Calculated properties

HSE06 on r2SCAN+rVV10 geometries predicts that antipolar orthorhombic Pbca ZrO2 with a magnesium cation fraction of 6.25% and a compensating oxygen-vacancy concentration of 3.12% of O sites (coherent with the (001) plane of the polar phase at -2% biaxial strain, in its own most stable orientation, one SQS supercell (Zr30Mg2O62)) (remark: not checked against measurements) has a total energy minus that of the monoclinic film of 19.7 meV per formula unit.
HSE06 on r2SCAN+rVV10 geometries predicts that t-ZrO2:La (P42/nmc) with 12.5% La on the cation sublattice and 3.12% charge-compensating V_O on the O sublattice (coherent with the (111) plane of the polar phase at +2% biaxial strain, in its own most stable orientation, one SQS supercell (Zr28La4O62)) (remark: the same calculation in r2SCAN+rVV10 missed its lab check; the tetragonal cell is distorted, and is tetragonal only on average) has a total energy minus that of the monoclinic film of -47.8 meV per formula unit.
r2SCAN gives polar orthorhombic (Pca21) HfO2 with Al on 6.25% of the cation sites and Ta on 6.25% of the cation sites (clamped to the polar phase's (001) plane at +2% biaxial strain, in its own lowest orientation, one quasi-random Hf28Al2Ta2O64 cell) (remark: not checked against measurements) a total energy minus that of the monoclinic film of 72.5 meV per formula unit.
r2SCAN predicts that antipolar orthorhombic (Pbca) ZrO2 with Ga on 12.5% of the cation sites and compensating vacancies on 3.12% of the O sites (clamped to the polar phase's (111) plane at -2% biaxial strain, in its own lowest orientation, one quasi-random Zr28Ga4O62 cell) (remark: not checked against measurements; the monoclinic phase is strongly distorted) has a total energy minus that of the monoclinic film of 27.3 meV per formula unit.